First-principles data

Q: What does G₀W₀@r2SCAN, before the exciton give for Rb2SnC2O6 (R-3m)?
A: The calculated QP gap E_g (G₀W₀, no e–h interaction) is 5.09 eV.

Task: estimate the G₀W₀@r2SCAN, before the exciton result for α-TiNBr (Pmmn).
Answer: calculated QP gap E_g (G₀W₀, no e–h interaction) 1.52 eV

Task: estimate the G₀W₀@r2SCAN, before the exciton result for Mg2Na3PBr4 (R-3m).
Answer: calculated QP gap E_g (G₀W₀, no e–h interaction) 4.13 eV

Q: What does G₀W₀@r2SCAN, before the exciton give for BaZn2B2O6 (P212121)?
A: The calculated QP gap E_g (G₀W₀, no e–h interaction) is 6.22 eV.